Computed values

KPbIrH6 (P3m1) by r2SCAN -> energy of formation -0.21 eV per atom
La2Rh3Hg (R-3m) by LDA (remark: doubtful: it includes the strain energy of another functional's geometry) -> energy of formation -0.56 eV per atom
BaCa₃Co₂Na₂N₂ (Fmmm, #69) by PBEsol -> energy of formation -0.23 eV per atom
Ca3Al2O6 (I4/mmm) by PBEsol -> energy of formation -3.05 eV per atom [experiment: Ca3Al2O6 (Pa-3): formation enthalpy = -3584.9 kJ/mol (298 K)]
Hf₂CuGe (P2₁/m, #11) by PBEsol -> energy of formation -0.51 eV per atom
NbW₄AlN₆ (P3m1, #156) by HSE06 -> energy of formation -0.26 eV per atom
Sc₃Ru₂Ni (P4/mmm, #123) by HSE06 (remark: doubtful: it includes the strain energy of another functional's geometry) -> energy of formation -0.72 eV per atom
Mn6BSi2 (P-62m) by SOGGA -> energy of formation -0.44 eV per atom
Hf₅Zr₂N₂ (C2/m, #12) by r2SCAN -> energy of formation -0.84 eV per atom
ScZrZn2 (Fm-3m) by HSE06 (remark: doubtful: it includes the strain energy of another functional's geometry) -> energy of formation -0.32 eV per atom
Nb5Mo4 (P-3m1) by BEEF-vdW (remark: doubtful: it includes the strain energy of another functional's geometry) -> energy of formation -0.12 eV per atom
Ni₅Co₃Cu₃ (Cm, #8) by AM05 (remark: doubtful: it includes the strain energy of another functional's geometry) -> energy of formation 0.07 eV per atom